When ScPdSn [P-62c] is calculated with r2SCAN, the shear modulus is 55 GPa and the Young's modulus is 141 GPa.